We ran DFT-PBEsol on the (100) surface of V7Sn (space group I4/mmm) (4.3 Å film) and found that its mean density of states in a window of roughly ±0.2 eV centred on E$_F$ is 1.138 states/eV per atom.

We ran DFT-HSE06 on the (100) surface of CdHg2Te3 (space group I-4m2) (6.9 Å film) (remark: doubtful: it includes the strain energy of another functional's geometry) and found that its specific surface energy is 0.19 J m⁻².

When triclinic Al$_2$As$_2$Ga$_2$PSb (space group P1) is calculated with GW (G0W0 from r²SCAN), the computed bandgap energy is 1.67 eV.

When Cd3SnS4 (space group P4/mmm) is calculated with DFT (LDA), the mean density of states in a window of roughly ±0.4 eV centred on E$_F$ is 0.143 states/eV per atom.

We ran DFT-HSE06 on a (100)-oriented film of PdSn$_2$SrZn (about 9 Å thick (on the ordered crystal's own axes), with Au for the outermost Pd) and found that its computed bandgap energy is 0.00 eV.

When the (100) surface of Pd2Te2SeS (space group P21) (6.1 Å film) is calculated with DFT-PBEsol, the ionization potential (IP) is 5.03 eV.

We ran optPBE-vdW on a La atom occupying a Hf lattice site (next to 6 Se) in trigonal Hf$_2$Se$_4$SnTe$_2$ (space group P3m1) (1 in 8) and found that its mean density of states in a window of roughly ±0.4 eV centred on E$_F$ is 0.273 states/eV per atom.

We ran DFT-r2SCAN on Tl2CSe3 (space group C2/c) and found that its ΔH$_f$ is -0.01 eV atom⁻¹.

When orthorhombic CoSiTi (space group Pnma) is calculated with OFR2, the mean density of states in a window of roughly ±0.4 eV centred on E$_F$ is 0.743 states/eV per atom.

When NiPd7Cu2 (space group Amm2) is calculated with MACE-MPA-0 (machine-learned potential), the volume is 14.4 Å³ per atom.

We ran DFT-HSE06 on hexagonal B$_6$Sc$_2$Ti(10-10) (space group P6/mmm) (13.9 Å film) and found that its mean density of states in a window of roughly ±0.2 eV centred on E$_F$ is 0.235 states/eV per atom.

When BaPtAuBiSb (space group P21/m) is calculated with DFT-HSE06, the mean density of states in a window of roughly ±0.2 eV centred on E$_F$ is 0.307 states/eV per atom.

When monoclinic CsK$_3$NiO$_4$ (space group Cm) is calculated with DFT (LDA) (remark: doubtful: it includes the strain energy of another functional's geometry), the ΔH$_f$ is -1.46 eV atom⁻¹.

We ran BEEF-vdW on a neutral H interstitial in tetragonal FrH$_2$Na (space group P4/nmm) (32-atom cell, from the pure elements) (remark: doubtful: it includes the strain energy of another functional's geometry) and found that its energy of formation is 2.34 eV.

When a neutral Sc vacancy (9-fold site) in Sc5Co2As (space group Fmmm) (32-atom cell) is calculated with DFT-r2SCAN, the mean outward NN displacement Δr around the defect is -0.085 angstrom and the largest host-atom relaxation distance is 0.690 angstrom.

When a sheet of ZrSHBr (space group R3m) (2 layers) is calculated with HSE06+BSE, the electron–hole binding energy of the lowest direct excitonic state is 0.411 eV.

We ran PET-OMat-S (machine-learned potential) on the (10-11) surface of RhPd4 (space group R-3m) (9.4 Å film) and found that its specific surface energy is 1.59 J m⁻².

When the (100) face of orthorhombic lithium ozonide (LiO$_3$) (space group Imm2) (5.4 Å film) is calculated with DFT-PBEsol, the electron affinity χ is 4.70 eV.

We ran rSCAN on trigonal CdMgSe$_3$Zn (space group P3m1) and found that its electron effective mass m* is 0.13 m₀.

We ran r²SCAN-L on monoclinic GaInS$_2$ (space group C2/c) and found that its harmonic mean of the directional hole effective masses is 0.617 m₀.

When trigonal MgPb$_2$S$_2$Se(11-20) (space group P3m1) (6.1 Å film) is calculated with WC, the ionization potential (IP) is 4.68 eV.

We ran HISS on monoclinic BaBiClSr (space group Cm) (remark: doubtful) and found that its electron effective mass m* is 0.25 m₀.

When CoGa2Al6 (space group Immm) is calculated with MACE-MPA-0 (machine-learned potential), the volume is 17.1 Å³ per atom.

When trigonal Ba$_6$Pd$_2$Zn (space group P-31m) is calculated with MACE-MPA-0 (machine-learned potential), the C$_{44}$ is 7.14 GPa, the Poisson's ratio (Voigt–Reuss–Hill average) is 0.292, the longitudinal sound velocity v$_l$ (polycrystalline) is 2.364 km s⁻¹, the aggregate shear-wave velocity V$_S$ is 1.282 km s⁻¹ and the Debye temperature derived from elastic moduli is 116.8 K.

When monoclinic AuI$_6$Tl(100) (space group C2/m) (21.6 Å film) is calculated with PET-MAD-S 1.6 (machine-learned potential), the specific surface energy is 0.14 J m⁻².

When a Sb atom occupying a Nb lattice site in cubic perovskite BaNbO$_3$ (1 in 8) is calculated with rev-vdW-DF2 (remark: doubtful: it includes the strain energy of another functional's geometry), the substitutional energy is 5.54 eV.

When the (100) surface of FrLiMgTe2 (space group I-4m2) (13.9 Å film) is calculated with HISS, the computed lowest direct band-gap energy E$_{dir}$ is 2.865 eV.

When a neutral P vacancy (site 5 of 5) in In2Al4P5As (space group P3m1) (48-atom cell, from the pure elements) is calculated with DFT (LDA) (remark: doubtful: it includes the strain energy of another functional's geometry), the energy of formation is 2.62 eV.

We ran r²SCAN+D3(BJ) on a neutral Be vacancy (site 1 of 2) in Be2H3BO5 (space group P1) (33-atom cell, from the pure elements) and found that its energy of formation is 10.32 eV.

We ran r²SCAN+D3(BJ) on monoclinic S$_4$SnZr (space group C2/m) and found that its unit cell dimension a is 13.51 angstrom, its unit-cell edge length b is 3.660 angstrom, its lattice parameter c is 12.76 angstrom, its density is 4.067 g/cm3, its mean nearest-neighbour distance is 2.543 angstrom and its conventional unit-cell parameter β is 118.9 deg.

We ran DFT (LDA) on the (010) face of monoclinic tungsten diarsenide (WAs$_2$) (space group C2/m) (8.2 Å film) (remark: doubtful: it includes the strain energy of another functional's geometry) and found that its specific surface energy is 1.76 J m⁻².

We ran r²SCAN+D3(BJ)-ATM on a sheet of TiMoSe4 (space group Cm) (4 layers) and found that its computed bandgap energy is 0.00 eV.